Computed values

Formula  Space group  Case  Functional  Remark  Result
triclinic Ga4Al2PAs5  P1  neutral Vac_Al (site 1 of 2), 24-atom cell, chemical potentials of the pure elements  HSE06  doubtful: it includes the strain energy of another functional's geometry  defect formation enthalpy ΔHf 4.7 eV
hexagonal Mg3La3IrPd2  P-62m  -  PET-OMat-S (machine-learned potential)  -  minimum optical phonon frequency ω_min at the Γ point (imaginary modes negative) 72.31 cm⁻¹